compound & space group & system & method & remark & result \\
\hline
ThCr2Si2-type SrPd2Sb2 & I4/mmm & - & DFT (r2SCAN) & - & density of states within about 0.2 eV of the Fermi level 0.364 states/eV per atom \\
TaW & Cmmm, No. 65 & - & DFT-PBE & - & density of states within about 0.2 eV of the Fermi level 0.765 states/eV per atom; mean Fermi velocity 6.244 10⁵ m/s \\
Nb6PtPd & P4/mmm, No. 123 & +1% biaxial strain in the (110) plane & DFT-PBE & - & density of states within about 0.2 eV of the Fermi level 1.038 states/eV per atom; energy relative to the unstrained cell 2.548 meV/atom; mean in-plane stress, positive in tension 2.660 GPa \\
K2TaBiO6 & P4/mmm, No. 123 & at 4 GPa & DFT-PBEsol & doubtful & density of states within about 0.2 eV of the Fermi level 0.109 states/eV per atom \\
AgCrF3 & I4/mcm, No. 140 & spins ferromagnetic & DFT-PBE & - & density of states within about 0.2 eV of the Fermi level 0.277 states/eV per atom; spin polarisation near the Fermi level 78.00 %; largest spin moment on one atom 3.169 μB \\
TaVCo4 & F-43m, No. 216 & -1.2% uniaxial strain along [001] & DFT (LDA) & - & density of states within about 0.2 eV of the Fermi level 1.767 states/eV per atom; largest spin moment on one atom 0.005 μB \\
CsCl-type AgLa & - & +2% biaxial strain in the (001) plane & DFT-PBEsol & - & density of states within about 0.2 eV of the Fermi level 1.043 states/eV per atom; mean Fermi velocity 4.785 10⁵ m/s; energy relative to the unstrained cell 0.273 meV/atom; mean in-plane stress, positive in tension 0.456 GPa \\
MoReTe4 & P-6m2, No. 187 & - & DFT-PBE & - & density of states within about 0.2 eV of the Fermi level 0.668 states/eV per atom \\
Si5Ge3Sn2 & R3m, No. 160 & -2.4% uniaxial strain along [0001] & DFT (r2SCAN) & - & density of states within about 0.2 eV of the Fermi level 0.025 states/eV per atom; energy relative to the unstrained cell 6.707 meV/atom; uniaxial stress, positive in tension -3.696 GPa \\
TaNb2C3 & Immm, No. 71 & +1.5% shear strain between [010] and [100] & DFT (r2SCAN) & - & density of states within about 0.2 eV of the Fermi level 0.320 states/eV per atom; energy relative to the unstrained cell 1.392 meV/atom; shear stress 2.682 GPa \\
NiCuAl2 & P4/mmm & +1% biaxial strain in the (001) plane & DFT-PBEsol & - & density of states within about 0.2 eV of the Fermi level 0.253 states/eV per atom \\
NbPF & Cmmm, No. 65 & - & DFT-PBEsol & - & density of states within about 0.2 eV of the Fermi level 0.453 states/eV per atom \\
CdHgSe2 & P4/mmm & started as Amm2 & LAK & - & density of states within about 0.2 eV of the Fermi level 0.268 states/eV per atom; mean Fermi velocity 5.150 10⁵ m/s \\
PdNiGe2 & P21/m, No. 11 & - & DFT (LDA) & - & density of states within about 0.2 eV of the Fermi level 0.331 states/eV per atom \\
A15 Nb3Pt & Pm-3n & +3% biaxial strain in the (111) plane & DFT-PBE & - & density of states within about 0.2 eV of the Fermi level 1.231 states/eV per atom \\
HfSi4C4Sn & R3m, No. 160 & - & LAK & - & density of states within about 0.2 eV of the Fermi level 0.223 states/eV per atom \\